Simulation summary

isolated neutral Be–Sc atom pair, lowest-lying state found, measured from the free-atom dissociation limit / scalar-relativistic r2SCAN (remark: not checked against measurements) / interaction energy (2.2 Å apart) -0.692 eV
the gas-phase dissociation IrF4 → IrF3 + F / r2SCAN-D4//ωB97X-D3(BJ) (remark: not checked against measurements) / bond dissociation energy at 0 K 4.29 eV
bare, unpassivated (110) RuAl, surface Ru atom (bonded to 6 Al and 4 Ru, and to C of the adsorbate; 0.1 Å above the adsorbate-free surface's top heavy atom) beside reacted SiMe3(OMe) (split into C3H9OSi (on Al and Ru) and CH3 (on Al and Ru)), 1.00 nm⁻² coverage / RPBE ΔSCF on r2SCAN+rVV10 geometries (remark: its lab check passed, but had no case like this; its calibration, in a metal, may not carry over; other products may be lower) / core-level Ru 3d5/2 binding energy (from the Fermi level, calibrated to one measured line) 278.81 eV
quartz-type GeO₂, iron incorporated on the germanium sublattice / DD-RSH-CAM (remark: this method missed its lab check) / lowest stable charge -1 e
NiCl2(10-14), reaction Ni* + 2 Cl* + 2 CH3OH(g) → Ni vacancy + Ni(OCH3)2(g) + 2 HCl(g) at a top Ni atom (originally bonded to 5 Cl), 1.44 nm² cell / RPBE//r2SCAN+rVV10 (remark: r2SCAN+rVV10 missed its lab check on which materials etch) / overall reaction energy per atom removed 2.66 eV
PtCl₂(CO)⁻ formation from gaseous PtCl₂(CO)₂ by electron-induced dipolar dissociation with loss of CO⁺ / PBE0-D3(BJ)//ωB97X-D3(BJ) (remark: not checked against measurements) / thermochemical threshold energy at 0 K 12.75 eV
amorphous Al₂O₃ at zero adsorbate coverage, 1.11 nm² slab cell / HSE06-D3(BJ)//r2SCAN+rVV10 (remark: one patch of a glass that a learned potential made) / highest occupied level of the slab (relative to vacuum) -8.03 eV / lowest unoccupied level of the slab (relative to vacuum) -2.64 eV
single-layer GeSe with the SnS-type structure, at +2% strain along the zigzag axis with the other axis held, in a form with the polar displacement turned along the zigzag axis, on the polar form's lattice / GGA-PBEsol (remark: not checked against measurements) / energy relative to the polar form 11.18 meV per 4-atom cell
one bismuth atom on free-standing monolayer 1H-WSe₂ with a vacancy of one tungsten and three of its selenium neighbours (cut from the upper face) / rev-vdW-DF2 on r2SCAN+rVV10 geometries (remark: not checked against measurements; leaving the opening costs more) / barrier to pass through the sheet from where it lands (from above) 1.33 eV / barrier to pass through the sheet from where it lands (from below) 1.29 eV
AlH(CH₃)I* on γ-TiAl(110) with Al termination / detailed balance with unit sticking on optB88-vdW//rev-vdW-DF2 (remark: the same calculation in rev-vdW-DF2 missed its lab check on binding energies; some starts fell apart, so it may be short-lived) / log10 of the desorption rate constant in s⁻¹ (200 °C) -1.5 / log10 of the desorption rate constant in s⁻¹ (300 °C) 1.8 / log10 of the desorption rate constant in s⁻¹ (400 °C) 4.1
beta-Ga₂O₃ (C2/m), copper incorporated on the gallium sublattice, octahedral Ga site, neutral, 2 unpaired electrons, averaged over directions / PBEsol (partly with r2SCAN force constants) + T-matrix and Boltzmann transport (remark: the same calculation in r2SCAN missed its lab check; leaves out scattering by the defect's spin or reorientation) / threshold defect concentration (lowering the lattice thermal conductivity at 300 K by 10%) 4.4e+20 cm⁻³
B2 Ir1 Mo2 (Pnnm), r²SCAN geometry, c < a < b setting / PBEsol + Boltzmann transport with a constant mean free path (remark: the same calculation in r2SCAN missed its lab check; the mean Hall coefficient's sign depends on the scattering that is assumed) / ordinary weak-field Hall coefficient at 295 K (negative if electron-like) (field along a) -2.32 ×10⁻¹⁰ m³/C / ordinary weak-field Hall coefficient at 295 K (negative if electron-like) (field along b) -1.24 ×10⁻¹⁰ m³/C / ordinary weak-field Hall coefficient at 295 K (negative if electron-like) (field along c) 3.38 ×10⁻¹⁰ m³/C / ordinary weak-field Hall coefficient at 295 K (negative if electron-like) (averaged over directions) -0.062 ×10⁻¹⁰ m³/C
gaseous GeMe3(OMe), name: methoxytrimethylgermane / binary-encounter-Bethe (BEB) theory on Hartree-Fock orbitals with an ωB97M-V threshold (remark: not checked against measurements) / electron-impact ionization rate coefficient (Maxwellian electrons, kT = 2 eV) 2.9e-16 m³/s / electron-impact ionization rate coefficient (Maxwellian electrons, kT = 3 eV) 2.5e-15 m³/s / electron-impact ionization rate coefficient (Maxwellian electrons, kT = 5 eV) 1.8e-14 m³/s / electron-impact ionization rate coefficient (Maxwellian electrons, kT = 10 eV) 1e-13 m³/s
amorphous WO₃ with an OH density of 4.1 nm⁻², as a model of native W oxide, reaction C3H9Si* + H2 → C3H10Si + H* at a full inhibitor layer of (dimethylamino)trimethylsilane (bound by SiMe3(NMe2) + H* → SiC3H9* + C2H7N; 2.7 per nm²), in-plane cell area 1.46 nm² / rev-vdW-DF2//r2SCAN+rVV10 (remark: r2SCAN+rVV10 missed its lab check on layers' densities and losses; one patch of a glass that a learned potential made) / reaction energy (from the separated reactants to the adsorbed products) 1.10 eV / reaction energy (from the separated reactants to the separated products) 1.42 eV / desorption energy of the gaseous product 0.32 eV
c-Si, palladium at a substitutional site, ground-state configuration in each charge state / DD-r2SCAN (remark: the spin is unsure) / relaxation volume (charge 0) -2.0 Å³ / slope of the formation energy with tensile biaxial strain in the (001) plane (charge 0, minimum over orientations) -68 meV/% / slope of the formation energy with tensile biaxial strain in the (001) plane (charge 0, maximum over orientations) 177 meV/% / slope of the formation energy with tensile strain under uniaxial stress along [110] (charge 0, minimum over orientations) -63 meV/% / slope of the formation energy with tensile strain under uniaxial stress along [110] (charge 0, maximum over orientations) 83 meV/%
the reaction SiH4* + Br* → SiH3* + HBr* on Mo(110) precovered with 3.6 Br per nm², 1.12 nm² cell / optB88-vdW//rev-vdW-DF2 (remark: not checked against measurements; an adsorbed state may be short-lived; it may split as it lands) / reaction energy (each species adsorbed separately) 1.83 eV